Calculated properties

* GaAlAs2 (P-4m2) with a substitutional Be concentration of 6.8×10²⁰/cm³ (6.25% of Al lattice sites), neutral dopants arranged periodically in an ordered alloy, fixed undoped r2SCAN cell, without spin-orbit interaction: LAK on r2SCAN geometries (remark: the same calculation in HSE06 missed its lab check) optical effective mass along c (undoped host with as many holes in rigid bands) 0.498 m_e, optical effective mass perpendicular to c (undoped host with as many holes in rigid bands) 0.499 m_e